MoF6 adsorbed on fluorinated wurtzite ZnO(10-10), with 11.9 F per nm², coverage 0.75 per nm², intact / ωB97M-V//r2SCAN+rVV10 (remark: not checked against measurements; partly dissociated, with a bond stretched by over 18%; the surface is metastable, as it has a lower form; at best metastable, as a reacted form is lower in r2SCAN+rVV10; a bond of the surface opens) / ΔE_ads (negative means binding) -1.26 eV
HfF4 on hydroxylated α-Al2O3(0001) with 15.3 bridging OH per nm², molecular adsorption, coverage 0.73 nm⁻² / RPBE-D3//r2SCAN+rVV10 (remark: not checked against measurements) / ΔE_ads (negative means binding) -1.75 eV
NH3 adsorbed on α-cristobalite SiO2(101) with 4.9 OCH3 per nm², coverage 0.61 per nm², intact / ωB97M-V//r2SCAN+rVV10 (remark: not checked against measurements; distant slab atoms move, so it may depend on the cell's size; at best metastable, as a reacted form is lower in r2SCAN+rVV10) / ΔE_ads (negative means binding) -0.28 eV
SiCl4 adsorbate on the Si termination of HfSi(210) (axis convention b < c < a) / optB88-vdW//rev-vdW-DF2 (remark: the same calculation in rev-vdW-DF2 missed its lab check) / binding energy to the surface (negative if bound) -0.73 eV / formation energy relative to HCl(g), SiH4(g) and H2(g) -3.99 eV
CH3F on am-HfO2 with a surface OH concentration of 6.7×10¹⁴ cm⁻², molecular adsorption, coverage 0.84 nm⁻² / ωB97M-V//r2SCAN+rVV10 (remark: not checked against measurements; one small patch, and a learned potential made the glass) / ΔE_ads (negative means binding) -0.65 eV
AlMe2Cl adsorbed on Si(111), with one OH on each top Si atom, coverage 0.87 per nm², intact / CCSD(T)-corrected RPA+rSE//r2SCAN+rVV10 (remark: not checked against measurements; an idealized termination; counts from the monomer, though the vapour can be largely dimers) / ΔE_ads (negative means binding) -1.48 eV
SiF2 adsorbed on Si/Ti-terminated Ti5Si3(0001) / rev-vdW-DF2 (remark: this method missed its lab check; the program warned about an electronic state) / binding energy to the surface (negative if bound) -2.69 eV / formation energy relative to HF(g), SiH4(g) and H2(g) -3.79 eV
Mo(C6H6)2 adsorbed on the (0001) face of β-Si3N4 carrying 6.0 × 10¹⁴ cm⁻² NH2 and 6.0 × 10¹⁴ cm⁻² NH, molecular adsorption, coverage 0.67 nm⁻² / ωB97M-V//r2SCAN+rVV10 (remark: not checked against measurements) / ΔE_ads (negative means binding) -0.67 eV